Simulation summary

| compound | space group | theory | calculated least direct gap [eV] |
|---|---|---|---|
| La$_2$CuMnAsO$_2$Te | P4/nmm, no. 129 | r2SCAN meta-GGA | 0.88 |